We ran PBEsol ΔSCF on r2SCAN+rVV10 geometries on a C atom (in C2H5; bonded to 2 H and C, and to Ga of the surface) of reacted AlEt3 (split into C4H10Al (on O) and C2H5 (on Ga)) on bare amorphous InGaZnO4 (coverage 0.86 per nm²) (remark: not checked against measurements; one small patch, and a learned potential made the glass; other products may be lower) and found that its C 1s core-level shift vs. C bonded to 2 H, C and Al in gas-phase Al(C2H5)3 is 0.33 eV. We ran r2SCAN ΔSCF on r2SCAN+rVV10 geometries on a C atom (bonded to H and 2 C, and to Mo of the surface; one of 4 alike) of intact adsorbed MgCp2 on bare Mo(110) (coverage 0.89 per nm²) (remark: not checked against measurements; partly dissociated, with a bond stretched by over 18%) and found that its core-level C 1s binding-energy shift (relative to C bonded to H, 2 C and Mg in gaseous MgCp2, after adding the adsorbate-free surface's work function) is -1.55 eV, its initial-state part of the C 1s shift (relative to C bonded to H, 2 C and Mg in gaseous MgCp2, after adding the adsorbate-free surface's work function) is 1.20 eV and its final-state (screening) part of the C 1s shift (relative to C bonded to H, 2 C and Mg in gaseous MgCp2, after adding the adsorbate-free surface's work function) is -2.75 eV. When a C atom (in C4H8O; bonded to H, O and C, and to N of the surface) of reacted butanal (turned into C4H10NO (with NH2 from the slab, on Si)) on β-Si₃N₄ (0001) facet functionalized with NH₂ at 6.0/nm² and NH at 6.0/nm² (surface coverage 0.67 nm⁻²) is calculated with HSE06 ΔSCF on r2SCAN+rVV10 geometries (remark: not checked against measurements; other products may be lower), the core-level C 1s binding-energy shift (relative to C bonded to H, O and C in gaseous butanal) is -2.28 eV. When a C atom (in C2H5; bonded to 2 H and C, and to O of the surface) of reacted AlEt3 (split into C4H10Al (on Ir and O) and C2H5 (on O)) on Ir(111)-(2×2) with 0.25 ML of O in fcc sites (surface coverage 0.98 nm⁻²) is calculated with PBEsol ΔSCF on r2SCAN+rVV10 geometries (remark: not checked against measurements; other products may be lower), the core-level C 1s binding-energy shift (relative to C bonded to 2 H, C and Al in gaseous AlEt3, after adding the adsorbate-free surface's work function) is 2.07 eV.